| Compound | Space group | Case | Functional | Remark | Result |
|---|---|---|---|---|---|
| Ti₂Mn₂Pt₂AlGe | P-4m2, no. 115 | - | DFT-HSE06 | - | magnetic moment 0.12 μB/atom |
| Au₄MnSe₄ | I-42m, no. 121 | - | DFT-PBEsol | - | density of states within about 0.2 eV of the Fermi level 0.449 states/eV per atom; spin polarisation near the Fermi level 39.86 %; shear modulus (Hill average) 12.26 GPa; Young's modulus (Hill average) 34.66 GPa; elastic constant C11 75.55 GPa; elastic constant C12 54.07 GPa |
| Pb2SSe | - | sheet, +0.8% biaxial strain in its plane | DFT (LDA) | doubtful | electron effective mass 0.13 m_e |
| K₂SnH₅F | I4mm, no. 107 | - | DFT-r2SCAN | - | density 2.625 g/cm³; mean distance to the nearest neighbour 2.089 Å; lattice constant a 5.620 Å; lattice constant c 8.851 Å; mean distance from the K site to its 12 nearest neighbours 2.925 Å |
| As₂S₂Se | R3m, no. 160 | - | rev-vdW-DF2 | - | density 4.581 g/cm³; mean distance to the nearest neighbour 2.594 Å; lattice constant a 3.691 Å; lattice constant c 27.00 Å; mean distance from the As site to its 6 nearest neighbours 2.637 Å |
| GaBN2 | P-4m2 | +2% uniaxial strain along [110] | PET-MAD-S 1.6+D3(BJ) (machine-learned potential) | - | volume 8.4 Å³/atom |
| Zn₃S₂Se | P6₃mc, no. 186 | P = 2 GPa | DFT-r2SCAN | - | volume 20.1 Å³/atom |
| PtAuBi₂ | P-3m1, no. 164 | - | DFT (LDA) | - | formation energy -0.08 eV/atom |
| Cu₂Ni₂Al₅Si₃ | Fmm2, no. 42 | - | DFT-PBEsol | - | volume 14.4 Å³/atom |
| calcium tellurate (CaTeO₄) | I4₁/a, no. 88 | - | DFT-r2SCAN | without LO-TO splitting | highest zone-center phonon 791 cm-1 |
| MgGa₂HfN₄ | P2/m, no. 10 | - | DFT-HSE06 | - | calculated smallest direct gap 2.739 eV; hole mass (harmonic mean over directions) 0.653 m_e; median energy of the optical transitions 7.829 eV |
| MgCd₆S₇ | R3m, no. 160 | +1.5% biaxial strain parallel to (0001) | DFT-r2SCAN | - | volume 25.4 Å³/atom |
| GaBiO₂ | C2/m, no. 12 | - | DFT-PBEsol | - | mean distance from the O site to its 4 nearest neighbours 2.144 Å |
| RbScS₂ | P6₃/mmc, no. 194 | at the lattice parameters of CsScS₂ | DFT-r2SCAN | - | calculated smallest direct gap 2.726 eV |
| Cd₅HgS₃Te₃ | Cm, no. 8 | +0.8% biaxial strain parallel to (001) | DFT-r2SCAN | - | hole mass (harmonic mean over directions) 0.250 m_e; energy relative to the unstrained cell 0.607 meV/atom; mean in-plane stress, positive in tension 0.483 GPa |
| PtP₂O₂ | R-3m, no. 166 | - | rSCAN | - | density of states within about 0.2 eV of the Fermi level 0.248 states/eV per atom |